DFT results

We ran r²SCAN+rVV10 on a surface O atom (bonded to Si, and to Mo of the adsorbate; accepting an H bond from N; level with the adsorbate-free surface's top heavy atom) beside intact adsorbed MoF6 on β-Si$_3$N$_4$ (0001) with surface densities of 6.0 nm⁻² for OH and 6.0 nm⁻² for NH (surface coverage 0.67 nm⁻²) (remark: the surface is metastable, as it has a lower form; a bond of the surface opens) and found that its bond length O-Si is 1.63 Å, its bond length O-Mo (to the adsorbate) is 1.90 Å and its hydrogen-bond length from H to its acceptor (accepted from N) is 1.87 Å.